Simulation summary

- wurtzite GaN (P6_3mc, no. 186), N self-interstitial, charge -1, Cs symmetry, atom: the defect's N, with 1 N and 3 Ga as neighbours: r²SCAN on-site force constant along the stiffest axis (all other atoms fixed) 34.1 eV/Å², on-site force constant along the intermediate principal axis (all other atoms fixed) 31.5 eV/Å², smallest eigenvalue of the on-site force-constant matrix with all other atoms held fixed 8.32 eV/Å²
- Ni substituting for Al at the coincidence interface of NiAl(110) with bcc Ta(110), one antisite per 0.70 nm² of interface, 2:3 surface-cell match, rotation angle 0°, Ta under 0.1% and 0.1% in-plane strain: RPBE (remark: the same calculation in r2SCAN missed its lab check; an idealized interface, with no sites tried inside the Ta; the conductor would break within itself first) Rice–Wang change in the work of separation per antisite atom on the NiAl fracture surface (negative if embrittling) 0.33 eV
- InAs (F-43m, no. 216), shear displacement of 1/2[1-10] across the (111) slip plane, shuffle set, p = 2×10²⁰ cm⁻³: r²SCAN (remark: not checked against measurements) γ_usf, relaxed parallel as well as perpendicular to the slip plane 775 mJ/m², position of the unstable stacking fault as a fraction of the slip vector (normal and lateral relaxation) 0.5
- the second intermediate in the aqueous cleavage of the Si-N bond of Si(NH2)3-NHBH2 (a cluster model of SiBN) by HF with H3O⁺, 3 further explicit waters, etchant at 1 mol/L, its parts already together, associative path; at this point: adduct: B3LYP-D4/C-PCM distance between the central Si and the leaving N 1.756 Å, new Si–O bond length 1.670 Å, angle between the newly bound group and the leaving group at the reaction center 116 deg
- pristine Ag(111), ordered monolayer of the phosphonic acid C8H19O3P (R-PO(OH)2 → RPO3H* + ½ H2, R = octyl): optB88-vdW on rev-vdW-DF2 geometries (remark: this kind of calculation missed its lab check) SAM packing density with the lowest energy per adsorbate (3.47 vs 3.97 vs 4.63) 3.97 molecules/nm²
- Mo(CO)6 adsorbed on Mo(110) precovered with 11.4 O per nm², 1.75 nm² cell: optB88-vdW//rev-vdW-DF2 (remark: the same calculation in rev-vdW-DF2 missed its lab check on clean surfaces; the layer rearranges into a higher form than its reference, and a lower one may exist; the layer has a lower arrangement that the search missed) energy of adsorption (negative = exothermic) -1.01 eV, change in E_ads with respect to the pristine surface (positive = less strongly bound) 3.39 eV
- Al(CH3)2ClI(ads) → Al(CH3)2I(ads) + Cl(ads) on Al-terminated Al3Ti(110): RPBE//rev-vdW-DF2 (remark: this method puts whole depositions too far uphill; an adsorbate has partly split) reaction energy with each species adsorbed separately 0.20 eV
- gas-phase dissociative electron attachment e⁻ + GeMe3Cl → GeMe3 + Cl⁻: PBE0-D3(BJ)//ωB97X-D3(BJ) (remark: not checked against measurements) thermochemical onset at 0 K 0.93 eV
- gas-phase dissociation BMe2(OAc)⁺ → BMe(OAc) + CH3⁺: ωB97M-V//ωB97X-D3(BJ) (remark: not checked against measurements) energy of dissociation at 0 K 3.84 eV
- one Se atom interacting with a free-standing 1H-WS2 monolayer containing one V_S on its top face: r2SCAN+rVV10 (remark: r2SCAN+rVV10 missed the one such barrier measured; bonds of the sheet break open; the guest pulls one of the sheet's atoms from its place; the atom probably desorbs more easily than it passes) barrier to pass through the sheet from where it lands (from above) 8.35 eV, barrier to pass through the sheet from where it lands (from below) 4.49 eV
- a-SiO2 with a surface OH coverage of 4.1 per nm², (cyclopentadienyl)tris(dimethylamido)hafnium adsorbed on a full inhibitor layer of 2,2,6,6-tetramethyl-3,5-heptanedione (enol) (bound by Hthd + OH* → C11H19O2* + H2O; 1.4 per nm²), less one molecule per cell,, 1.45 nm² supercell: rev-vdW-DF2//r2SCAN+rVV10 (remark: not checked against measurements; one patch of a glass that a learned potential made; the slab has a lower form) adsorption energy of the intact molecule, negative when bound -0.93 eV
- gas-phase dissociative ionization e⁻ + BHMe → BH + CH3⁺ + 2 e⁻: B2GP-PLYP-D3(BJ)//ωB97X-D3(BJ) (remark: not checked against measurements) thermochemical onset at 0 K 13.42 eV
- Si-Ge bond oxidation in an aqueous medium with HO2⁻ as the oxidant (SiGe represented by a SiH2(OH)-GeH3 cluster), reactants plus 3 explicit H2O, etchant conc. 1 M, multistep oxidative route: LC-ωPBE-D3(BJ)/SMD//B3LYP-D4 (remark: this method missed its lab check) Gibbs free energy of the reactant complex relative to the separated reactants at 25 °C -12.6 kJ mol⁻¹, free energy of the Si–O bond-forming transition state TS1 relative to the isolated reactants at 25 °C 26.1 kJ mol⁻¹, Gibbs free energy change for forming the intermediate adduct from the separated reactants at 25 °C -1.8 kJ mol⁻¹, ΔG‡ of TS2 measured from the separated reactants at 25 °C (Ge–O formation with Si–Ge and O–O scission and H transfer) 39.9 kJ mol⁻¹, relative Gibbs energy of the post-reaction complex (25 °C, separated reactants as zero) -449.8 kJ mol⁻¹
- monoclinic HfO2 (P2_1/c, no. 14), As in an interstitial position: r²SCAN net atomic charge of As from Bader analysis, defect charge state +5 2.76 e, net atomic charge of As from Bader analysis, defect charge state +3 1.85 e, net atomic charge of As from Bader analysis, defect charge state +1 0.67 e, net atomic charge of As from Bader analysis, defect charge state -1 -0.33 e, net atomic charge of As from Bader analysis, defect charge state -3 -1.22 e
- amorphous InGaZnO4 of low density (5.53 g/cm³), 11 O atoms (those within 4 Å of the defect) at an O vacancy (charge +2; the missing O was bonded to 2 In and 1 Ga; nearest metals In at 2.4 Å, In at 2.5 Å, Ga at 2.9 Å, Ga at 3.0 Å and Zn at 3.1 Å): r²SCAN (remark: not checked against measurements; a learned potential made the glass; without the cell's charged background, about 0.2 eV higher per unit of positive charge) average initial-state O 1s core-level binding energy shift relative to the same atoms in the defect-free structure 0.20 eV
- HBr-induced splitting of Al(OH)2(H2O)-OAl(OH)2(H2O) (Al2O3 model cluster) at its Al–O bond under aqueous conditions, reactants plus 3 explicit H2O, preformed etchant complex conc. 1 M, direct non-adduct route: B3LYP-D4/C-PCM (remark: this method missed its lab check; the metal has fewer neighbors than in many solids, so may react far more easily than its film; the metal may hold too few waters; ωB97M-V's barriers on metals are below measured ones; forms with a further bridge, which can be much lower, were left out) rise in G at 25 °C evaluated between the same two points as the ωB97M-V barrier 60.9 kJ mol⁻¹
- InP (F-43m) with Ge on 1.56% of the In sites (3.1×10²⁰ cm⁻³), periodic array of neutral dopants, at the undoped r2SCAN+rVV10 lattice, no spin-orbit coupling: TASK on r2SCAN geometries (remark: not checked against measurements; its carriers are neither clearly free nor bound) M_tot per dopant 0.69 Bohr magnetons, on-site magnetic moment of germanium 0.14 Bohr magnetons, magnetic moment on the atoms neighboring Ge 0.20 Bohr magnetons
- the reaction Ta(CH3O)5* → Ta(CH3O)4* + CH3O* on Al-terminated Al3Ta(110): rev-vdW-DF2 (remark: this method puts whole depositions too far uphill) reaction energy with each species adsorbed separately -0.17 eV
- the gas-phase dissociation Pt(OH)2 → Pt(OH) + OH: PBE0-D3(BJ)//ωB97X-D3(BJ) (remark: not checked against measurements; a ground state's spin is unsure) ΔE_diss(0 K) 3.51 eV
- inward hopping of H at the Ir (100) facet, 1.7 H atoms per nm², from the lowest-energy site up to 2.15 Å below the surface to the lowest-energy site 2.15–4.3 Å below it, without tunneling: BEEF-vdW + harmonic transition-state theory on rescaled rev-vdW-DF2 geometries and vibrations (remark: the real surface reconstructs, unlike this one) log10 of the rate coefficient in 1/s at 200 °C 9.1, log10 of the rate coefficient in 1/s at 300 °C 9.7, log10 of the rate coefficient in 1/s at 400 °C 10.2
- perovskite SrTiO3 with 1 Sc for Ti and 1 interstitial H in 8 formula units, lowest arrangement found, stress-free, space group P1, pseudocubic axes a ≤ b ≤ c: GGA-PBEsol (remark: the same calculation in r2SCAN+rVV10 missed its lab check; the cell is polar, so this may be a frozen ferroelectric's response; its symmetry isn't settled; omits the quantum motion that keeps real SrTiO3 non-polar) a-axis soft-mode frequency 98 1/cm, soft phonon frequency for polarization along b 41 1/cm, soft-mode frequency ω_s in the c direction 146 1/cm, fractional soft-mode contribution to ε_ion along a 0.27, proportion of the ionic dielectric response along b arising from the soft phonon 0.43, ratio of the soft-mode dielectric strength to the ionic permittivity along c 0.12
- Si (Fd-3m), Ti on Si's site at the 90° Shockley partial, Burgers vector 1/6⟨112⟩, line along ⟨110⟩, glide plane (111), core structure: glide set, with the double-period reconstruction, one defect per 15.4 Å of line: r²SCAN shortest interatomic distance to Ti at the core in charge state 0 2.41 Å, net atomic charge of Ti at the dislocation core from Löwdin population analysis, charge state 0 0.73 e, separation between the most favourable binding site and the centre of the dislocation core in charge state 0 1.5 Å, excess Voronoi volume of its most stable site in the clean dislocation core, for charge state 0 0.8 %
- a-Ga-Zn-O (cation ratio Ga:Zn = 1:1), O atom (bonded to 2 Ga and 2 Zn; 3.59 Å from the defect) at an O vacancy holding two H (charge +2; as one H on metal and a hydroxyl; the missing O was bonded to 2 Ga and 2 Zn; nearest metals Ga at 1.8 Å, Zn at 2.6 Å, Zn at 2.9 Å, Ga at 3.0 Å and Zn at 3.1 Å): HSE06 on r2SCAN geometries (remark: such values missed their lab check; a learned potential made the glass) C_Q (e²qQ/h) of ¹⁷O -3.29 MHz
- amorphous InGaZnO_x (In/Ga/Zn molar ratio 5/1/6), Zn atom (bonded to 4 O; 3.40 Å from the defect) at an O vacancy (charge 0; the missing O was bonded to 2 In and 1 Ga; nearest metals Ga at 1.5 Å, In at 1.8 Å, Zn at 3.2 Å, In at 3.3 Å and Zn at 3.4 Å): r²SCAN (remark: not checked against measurements; a learned potential made the glass; includes a lasting rearrangement of the glass; with the core hole its sign may differ) initial-state chemical shift of the Zn 1s binding energy from its mean in the defect-free film -0.27 eV, initial-state Zn 1s core-level binding energy shift relative to the same atom in the defect-free structure -0.26 eV